Calculated properties

[r2SCAN+rVV10] polar orthorhombic (Pca21) Hf0.5Zr0.5O2 with Al on 6.25% of the cation sites and Cl on 3.12% of the anion sites, stress-free, one quasi-random Hf15Zr15Al2O62Cl2 cell: ECN(Al) = 5.3, average bond length of Al = 1.926 Å, ECN(Hf) = 6.5, average bond length of Hf = 2.125 Å, ECN(Zr) = 6.4, average bond length of Zr = 2.138 Å
[r2SCAN+rVV10] Al-doped tetragonal (P42/nmc) ZrO2 with Al on 12.5% of cation sites and compensating vacancies on 3.12% of O sites, polar-phase (111) in-plane lattice, ε∥ = +2%, this phase in its lowest-energy epitaxial orientation, single quasirandom Zr28Al4O62 supercell (remark: the tetragonal cell is distorted, and is tetragonal only on average): ECN(Al) = 4.4, average bond length of Al = 1.838 Å, ECN(Zr) = 6.3, average bond length of Zr = 2.144 Å, ECN(O) = 3.0, average bond length of O = 2.090 Å
[r2SCAN+rVV10] aluminum-doped HfO2, antipolar orthorhombic phase (Pbca), 12.5% of cation sites doped, 3.12% of oxygen sites vacant as compensation, polar-phase (111) in-plane lattice, ε∥ = 0%, this phase in its lowest-energy epitaxial orientation, single quasirandom Hf28Al4O62 supercell: ECN(Al) = 5.3, average bond length of Al = 1.947 Å, ECN(Hf) = 6.6, average bond length of Hf = 2.126 Å, ECN(O) = 3.3, average bond length of O = 2.099 Å
[r2SCAN+rVV10] zinc-blende-type Al0.75Sc0.25N alloyed with Mg and Hf at cation fractions of 4.17% and 4.17%, respectively, fully relaxed Al32Sc12Hf2Mg2N48 supercell, one special quasi-random structure: ECN(Al) = 4.0, average bond length of Al = 1.911 Å, ECN(Sc) = 4.0, average bond length of Sc = 2.067 Å, ECN(Mg) = 4.0, average bond length of Mg = 2.053 Å